Compound & Functional & Remark & net magnetization [μ_B/atom] \\
\hline
fayalite (Fe2SiO4) & PBEsol & in its own antiferromagnetic order & 0.0 \\